| Formula | System | Functional | Remark | Result |
|---|---|---|---|---|
| Si(100)(2×1) with two H atoms per dimer (one on each Si) | etch step (*Si)2(*SiH)Si• + Br2(g) → (*Si)2(*SiH)SiBr + Br(g) (the dangling bond taking Br from Br2), 1.18 nm² cell | r²SCAN+rVV10 | this method missed its lab check on barriers; no saddle was found; semilocal DFT tends to lower or remove radicals' barriers | Ea from the start of the path 0.00 eV; overall Ea (max. rise from any state to a later one, incl. desorption) 0.57 eV |
| SnF4(001) | ligand transfer F* + BCl3 → Cl* + BFCl2, which hands Cl to a top Sn atom (originally bonded to 6 F; already with 1 Cl in place of as many F), 1.65 nm² cell | ωB97M-V//r²SCAN+rVV10 | r2SCAN+rVV10 missed its lab check on barriers | activation barrier relative to the adsorbed state 0.78 eV; transition-state energy relative to the separated reactants 0.49 eV; backward barrier from the adsorbed product state 0.15 eV |
| Ge(111), with one H on each top Ge atom | reaction Ge-H* + TiCl4 → Ge-TiCl3* + HCl (ligand exchange on a hydrogen-ended surface), 1.25 nm² cell | RPBE//r²SCAN+rVV10 | not checked against measurements | activation barrier relative to the adsorbed state 2.02 eV; transition-state energy relative to the separated reactants 2.22 eV; backward barrier from the adsorbed products 0.78 eV; effective energy barrier including the desorption step (largest climb from any state to any later state) 2.22 eV |
| bare Nb(110) | etch step CHF3(g) → CHF (on 4 Nb) + 2 F (each on 3 Nb) (CHF3 breaking its C-F bond), 1.23 nm² cell | RPBE//r²SCAN+rVV10 | not checked against measurements | activation barrier relative to the adsorbed state 0.86 eV; transition-state energy relative to the separated reactants 1.05 eV; reverse barrier 4.84 eV; overall energy barrier (largest energy rise from any state to any later state) 1.05 eV |
| θ-phase TaN(0001) with one monolayer of NH occupying the lattice sites of the next N layer | reaction N-Ta(NMe2)4* + N → N-Ta(NMe2)3(NMeCH2)* + NH (hydrogen abstraction by a radical; following N-H* + Ta(NMe2)5 → N-Ta(NMe2)4* + HNMe2; the grafted Ta is bonded to one N of the surface), 0.89 nm² cell | RPBE//r²SCAN+rVV10 | not checked against measurements; its electronic state is in doubt | activation barrier relative to the adsorbed state 0.38 eV; transition-state energy relative to the separated reactants 0.34 eV; backward barrier from the adsorbed products 1.04 eV; effective energy barrier including the desorption step (largest climb from any state to any later state) 0.50 eV |
| ZnF2(110) | ligand transfer F* + Zn(CH3)2 → CH3* + ZnF(CH3), which hands CH3 to a top Zn atom (originally bonded to 5 F), 1.65 nm² cell | r²SCAN+rVV10 | this method missed its lab check on barriers | activation barrier relative to the adsorbed state 0.13 eV; transition-state energy relative to the separated reactants -0.72 eV; backward barrier from the adsorbed product state 0.07 eV; overall activation barrier including product desorption (maximum energy increase from any state to a subsequent one) 2.01 eV |
| otherwise uncovered (10-10) surface of AlN | reaction H2O(g) + H* → OH* + H2(g) (exchange with a surface group; the molecule's H atom bonds to the surface group's H atom, and the rest of the molecule stays on the surface) at a surface Al atom, 1.23 nm² cell | rev-vdW-DF2//r²SCAN+rVV10 | not checked against measurements | activation barrier relative to the adsorbed state 0.50 eV; transition-state energy relative to the separated reactants -0.92 eV; backward barrier from the adsorbed products 0.44 eV |
| hydroxyl-covered α-Al2O3(0001) surface bearing 15.3 bridging OH groups nm⁻² | reaction O-AlMe2* + N2O → O-AlMe(OMe)* + N2 (oxidant's insertion; following O-H* + AlMe3 → O-AlMe2* + CH4; the grafted Al is bonded to one O and one OH of the surface), 1.37 nm² cell | ωB97M-V//r²SCAN+rVV10 | not checked against measurements | activation barrier relative to the adsorbed state 1.95 eV; transition-state energy relative to the separated reactants 1.57 eV; backward barrier from the adsorbed products 5.57 eV; effective energy barrier including the desorption step (largest climb from any state to any later state) 1.95 eV |
| otherwise clean Si(001)-2×1 | reaction I* + H* → HI(g) (recombinative desorption) at facing atoms of two dimer rows (Ge-I and Ge-H), 2.36 nm² cell | HSE06-D3(BJ)//r²SCAN+rVV10 | r2SCAN+rVV10 missed its lab check on barriers; a state with two lone dangling bonds may have a lower, spin-polarized form; no saddle was found | ΔE‡ 2.14 eV |
| amorphous SiO2 with 4.1 F per nm² | ligand transfer F* + AlCl2(CH3) → Cl* + AlFCl(CH3), which hands Cl to a top Si atom (originally bonded to 3 O and 1 F), 1.45 nm² cell | ωB97M-V//r²SCAN+rVV10 | r2SCAN+rVV10 missed its lab check on barriers; a higher saddle may lie on the way; one patch of a glass that a learned potential made; the surface is metastable, as it has a lower form | activation barrier relative to the adsorbed state 1.06 eV; transition-state energy relative to the separated reactants 0.19 eV; backward barrier from the adsorbed product state 0.97 eV; overall activation barrier including product desorption (maximum energy increase from any state to a subsequent one) 1.17 eV |
| monoclinic ZrO2(001) carrying 7.5 bridging OH groups per nm² | etch step *Zr + *OH + HF(g) + H2O(g) → *Zr-F + H2O(g) + H2O(g) (HF turning OH into H2O, with H2O as the proton's relay), 1.07 nm² cell | r²SCAN+rVV10 | not checked against measurements; the barrier may be largely the molecule's release from another site | activation barrier relative to the adsorbed reactants 0.51 eV; transition-state energy relative to the separated reactants -1.20 eV; backward barrier from the surface-bound products 0.19 eV |
| β-Si3N4(0001) with 6.0 NH2 and 6.0 NH per nm² | reaction N-Ta(NH2)(NMe2)3* + NH3 → N-Ta(NH2)2(NMe2)2* + HNMe2 (co-reactant's ligand exchange; following N-H* + Ta(NMe2)5 → N-Ta(NMe2)4* + HNMe2 and then N-Ta(NMe2)4* + NH3 → N-Ta(NH2)(NMe2)3* + HNMe2; the grafted Ta is bonded to one NH of the surface), 1.50 nm² cell | r²SCAN+rVV10 | this method missed its lab check on barriers | energy barrier relative to the adsorbed reactants 0.83 eV; transition-state energy relative to the separated reactants 0.34 eV; backward activation energy from the adsorbed product complex 0.38 eV; overall Ea (max. rise from any state to a later state, incl. desorption) 0.83 eV |
| OH-terminated β-Ga2O3(010) with 5.8 terminal OH/nm² plus 5.8 bridging OH/nm² | reaction O-H* + In(acac)3 → O-In(acac)2* + Hacac (first ligand exchange), 1.37 nm² cell | r²SCAN+rVV10 | this method missed its lab check on barriers; crowded by its periodic images; the saddle may be that of another motion | activation barrier relative to the adsorbed state 0.65 eV; transition-state energy relative to the separated reactants -1.41 eV; reverse barrier (from the adsorbed state) 0.95 eV |
| fluorinated wurtzite ZnO(10-10) with 11.9 F/nm² | ligand transfer F* + AlF(CH3)2 → CH3* + AlF2(CH3), which hands CH3 to a top Zn atom (originally bonded to 4 F and 1 O), 1.34 nm² cell | rev-vdW-DF2//r²SCAN+rVV10 | r2SCAN+rVV10 missed its lab check on barriers; a higher saddle may lie on the way; the surface is metastable, as it has a lower form | activation barrier relative to the adsorbed state 0.57 eV; transition-state energy relative to the separated reactants -0.87 eV; backward barrier from the adsorbed product state 1.03 eV |
| otherwise uncovered (110) surface of AlSb | reaction C(CH3)3* → H* + CH2C(CH3)2(g) (β-hydride elimination; the group's β H atom goes to a surface Sb atom that is bonded to its site) at two bonded surface atoms (Al-C(CH3)3 and bare Sb), 1.61 nm² cell | rev-vdW-DF2//r²SCAN+rVV10 | not checked against measurements; a lower path may exist | ΔE‡ 1.79 eV; backward barrier from the adsorbed products 0.48 eV |
| glassy InGaZnO4 | reaction Ga-O + H2O → Ga-OH + H-O of one molecule with one Ga-O bond, at one 1.87 Å bond picked as typical, with the attacked Ga bonded to 5 O, and the leaving O to 1 Ga, 2 Zn and 1 In at angles of 103°, 106° and 131° to the bond | r²SCAN on r²SCAN+rVV10 geometries | barely checked against measurements; a learned potential made the glass; other bonds change too; probably about 0.2 eV too low, to judge by coupled cluster on molecules; the search is unsure in glasses with a metal; includes the molecule's move from another atom, where it may react more easily; the attacked bond doesn't fully break | transition-state energy above the molecule's lowest state beside the bond 1.19 eV |
| hydroxylated monoclinic HfO2(001) surface bearing 7.6 bridging OH per nm² | reaction O-H* + O-Mg(C5H5)* → (O)2Mg* + CpH (later ligand exchange; following O-H* + MgCp2 → O-Mg(C5H5)* + CpH; the grafted Mg is bonded to two O and one OH of the surface), 1.06 nm² cell | HSE06-D3(BJ)//r²SCAN+rVV10 | r2SCAN+rVV10 missed its lab check on barriers | reaction barrier 1.45 eV; backward activation energy from the adsorbed product complex 0.27 eV |
| otherwise clean GaAs(111)A-2×2 | reaction PH3(g) + Cl* → PH2* + HCl(g) (exchange with a surface group; the molecule's H atom bonds to the surface group's Cl atom, and the rest of the molecule stays on the surface) at a surface Ga atom, a neighbouring As bears H, 1.66 nm² cell | ωB97M-V//r²SCAN+rVV10 | not checked against measurements; the saddle may be that of another motion | activation barrier relative to the adsorbed state 1.70 eV; transition-state energy relative to the separated reactants 1.04 eV; backward barrier from the adsorbed products 0.17 eV; effective energy barrier including the desorption step (largest climb from any state to any later state) 1.94 eV |
| adsorbate-free Co(0001) | reaction Ni(CO)4 → Ni(CO)3* + CO* (dissociative adsorption), 0.84 nm² cell | RPBE//r²SCAN+rVV10 | r2SCAN+rVV10 missed its lab check on barriers | activation barrier relative to the adsorbed state 0.02 eV; transition-state energy relative to the separated reactants -1.20 eV; reverse barrier 0.39 eV |
| bare bixbyite-type Y2O3(111) | ligand transfer O* + MoF6 → O-MoF5* + F*, which hands F to a top Y atom (originally bonded to 5 O), 1.94 nm² cell | r²SCAN+rVV10 | not checked against measurements; a higher saddle may lie on the way; the barrier may be largely the molecule's release from another site | activation barrier relative to the adsorbed state 0.62 eV; transition-state energy relative to the separated reactants -2.70 eV |
| hydrogen-covered GaP(001)-(2×2) surface | reaction GaCl3(g) + H* → GaCl2* + HCl(g) (exchange with a surface group; the molecule's Cl atom bonds to the surface group's H atom, and the rest of the molecule stays on the surface) at a surface P atom, one H on each dimer, 1.18 nm² cell | HSE06-D3(BJ)//r²SCAN+rVV10 | not checked against measurements; no saddle was found | energy barrier relative to the adsorbed reactants 2.17 eV |
| amorphous Y2Si2O7 | reaction Si-O + HF → Si-F + H-O of one molecule with one Si-O bond, at one 1.64 Å bond picked as typical, with the attacked Si bonded to 4 O, and the leaving O to 2 Si at an angle of 134° to the bond | r²SCAN+rVV10 | barely checked against measurements; a learned potential made the glass; other bonds change too; probably about 0.2 eV too low, to judge by coupled cluster on molecules; the search is unsure in glasses with a metal; includes the molecule's move from another atom, where it may react more easily; leaves out any barrier to the bond's final parting | transition-state energy above the molecule's lowest state beside the bond 0.15 eV |
| amorphous Si2N2O with 1.7 × 10¹⁴ NH2/cm², 3.4 × 10¹⁴ OH/cm² and 3.4 × 10¹⁴ NH/cm² | etch step (*NH)(*O)Si(OH)2 + H2O(g) → (*O)Si(OH)3 + *NH2 (H2O breaking the Si-N back bond; once the site has reacted with 1 H2O), at the Si that starts bonded to O at 1.62, O at 1.63, O at 1.66 and N at 1.71 Å, whose 1.71 Å bond breaks, 1.18 nm² cell | rev-vdW-DF2//r²SCAN+rVV10 | r2SCAN+rVV10 missed its lab check on barriers; its edge-sharing tetrahedra may be unusually reactive; one patch of a glass that a learned potential made; one site of one small amorphous model; the surface is metastable, as it has a lower form | activation barrier relative to the adsorbed reactants 2.02 eV; transition-state energy relative to the separated reactants 1.29 eV; reverse barrier 0.43 eV |
| otherwise H-covered diamond(110) | reaction PH2* → PH* + H* (decomposition of an adsorbed fragment; the group's H moves to a surface C atom that is bonded to its site) at two bonded surface atoms (C-PH2 and bare C), 1.07 nm² cell | RPBE//r²SCAN+rVV10 | r2SCAN+rVV10 missed its lab check on barriers | reaction barrier 0.68 eV; reverse barrier 1.29 eV |